formula; space group; case; theory; result; measured
orthorhombic SrCaCo₄As₄; Cmmm; -; r2SCAN; atomic volume 17.3 Å³ per atom; -
orthorhombic Sc₂Ni₃GaSi₄; Ibam; -; r2SCAN; enthalpy of formation -0.71 eV/atom; -
orthorhombic CuS₂ (copper disulfide); Pnma; spin-paired calculation; r2SCAN; enthalpy of formation -0.11 eV/atom; -
rhombohedral Ca₂FeSbO₆; R3; -; r²SCAN+U; "density ρ 4.98 g/cm^3; energy relative to the most stable decomposition products 23 meV/atom"; -
K2CuMoF6; P-3m1; -; r²SCAN+U; magnetization M 0.00 μB/atom; -
AcBi2O4I; Pmmn; -; r²SCAN+rVV10; atomic volume 20.4 Å³ per atom; -
tetragonal Cr₃Ir₄O₁₄; P4₂/mnm; -; r²SCAN+U; "shear modulus 113 GPa; modulus of elasticity in tension 295 GPa"; -
orthorhombic MnMoO₄ (manganese molybdate); Cmmm; -; r²SCAN+U; "density ρ 5.56 g/cm^3; energy relative to the most stable decomposition products 59 meV/atom"; MnMoO4 (monoclinic, C2/m): density 4.05 g/cm³ (298 K)